DFT results

Formula & Symmetry & Case & Theory & Remark & Result \\
\hline
CH3Br adsorbed on Mo/N-terminated β-Mo2N(001) & - & - & RPBE//rev-vdW-DF2 & the same calculation in rev-vdW-DF2 missed its lab check & adsorption energy (negative if bound) -0.22 eV; formation energy (against CH4(g), HBr(g) and H2(g)) 0.62 eV \\
La$_{2}$Al$_{3}$Ge$_{4}$ & Cmce, no. 64 & crystal structure from r2SCAN, cell edges a, c, b in order of increasing length & PBEsol + Boltzmann transport with a constant mean free path & not checked against measurements & transverse orbital magnetoresistance Δρ/ρ (averaged over three axes, with field times mean free path at 100 T nm) 3.6 %; transverse orbital magnetoresistance Δρ/ρ (averaged over three axes, with field times mean free path at 1000 T nm) 65 %; longitudinal orbital magnetoresistance Δρ/ρ (averaged over three axes, with field times mean free path at 100 T nm) 1.7 %; longitudinal orbital magnetoresistance Δρ/ρ (averaged over three axes, with field times mean free path at 1000 T nm) 23 % \\
bcc W(110) / 4 atomic planes of Mo2N (fcc metal with ordered N in half of its octahedral holes)(001) / bcc W(110) junction & - & lowest layer named first, shared in-plane supercell holding 8:3:8 surface cells, peak strain 2.7%, angle between close-packed rows across the lower interface 8°, across the upper 8° & GGA-PBEsol & the same calculation in r2SCAN missed its lab check; an idealized interface; a layer is distorted or partly rebuilt & work of adhesion (between the Mo2N and the upper W) 4.73 J/m² \\
Na atom inserted into amorphous Si$_{3}$N$_{4}$ & - & charge state +1, averaged over the lowest-energy site in each cell & r²SCAN & a learned potential made the glass; the guest binds to a flaw of the glass in some cells & Bader charge of Na 0.87 e; net spin moment 0 μB \\
oxygen-deficient antipolar Pbca Hf$_{0.5}$Zr$_{0.5}$O$_{2}$ with cation fractions of 12.5% La and 6.25% Ge compensated by vacancies at 3.12% of the oxygen positions & - & zero stress, one Hf$_{13}$Zr$_{13}$La$_{4}$Ge$_{2}$O$_{62}$ special quasirandom structure (SQS) & DFT-LDA & not checked against measurements & energy relative to the polar Pca21 phase -2.3 meV per formula unit \\
[Sn(C$_{2}$O$_{4}$)(H$_{2}$O)$_{2}$](aq) & - & distorted seesaw, singlet, ligand bound by 2 carboxyl O; ligand, in any protonation state: oxalate & B3LYP-D4/C-PCM with no outer waters & - & O-H bond length of the most positive H 0.972 Å; zero-point energy 191.6 kJ/mol; coordination number of Sn 4 \\
gas-phase bond fission of CH$_{2}$FI yielding CH$_{2}$F + I & - & - & r²SCAN-D4//ωB97X-D3(BJ) & not checked against measurements & bond dissociation energy at 0 K 2.15 eV \\
cobalt disilicide & Fm-3m, no. 225 & no deviation from stoichiometry & r²SCAN + transition-state theory with r²SCAN vibrations & this method missed its lab check on diffusion in compounds; the vibrations may not be converged with the k-points; a lower path may exist & log10 of the net-transport (not tracer) diffusivity of Si in cm²/s at 100 °C -54.4; log10 of the net-transport (not tracer) diffusivity of Si in cm²/s at 300 °C -36.5; log10 of the net-transport (not tracer) diffusivity of Si in cm²/s at 400 °C -31.5; prefactor of the net-transport (not tracer) diffusivity of Si 0.001 cm²/s \\
PbBr$_{2}$(cr) & - & chain structure, space group Pnma, 4 formula units per primitive cell & rev-vdW-DF2 & this method missed its lab check on differences between like compounds; melting and decomposition are ignored; the crystal's vibrations may need more k-points; this functional's sublimation energies depend on the pseudopotentials & log10 of the vapor pressure in Pa (25 °C) -15.9; log10 of the vapor pressure in Pa (425 °C) 1.3; log10 of the vapor pressure in Pa (475 °C) 2.1; log10 of the vapor pressure in Pa (525 °C) 2.8; sublimation temperature at a vapor pressure of 1 Torr 750 K \\
the gas-phase dissociative ionization e⁻ + MoEt → Mo⁺ + C2H5 + 2 e⁻ & - & - & PBE0-D3(BJ)//ωB97X-D3(BJ) & not checked against measurements & thermochemical threshold energy at 0 K 9.01 eV \\
gaseous GaH(OH) & - & name: hydrido(hydroxo)gallium & B2GP-PLYP-D3(BJ)//ωB97X-D3(BJ) & not checked against measurements & vertical ionization energy 8.26 eV; adiabatic ionization energy 7.23 eV; vertical electron affinity 0.94 eV; adiabatic electron affinity 1.33 eV; anion vertical detachment energy 1.81 eV \\
AlCl3 adsorption complex on O-terminated TiN(111), with the O overlayer continuing the N sublattice at 1 ML and one third of its atoms bonded to H & - & coverage 1.08 per nm², intact & r²SCAN+rVV10 & an idealized termination & shortest bond from adsorbate Al to surface O 1.81 Å; shortest hydrogen bond (O-H···Cl, from the surface's H to the acceptor) 1.99 Å; largest change in Al-Cl bond length on adsorption 0.085 Å \\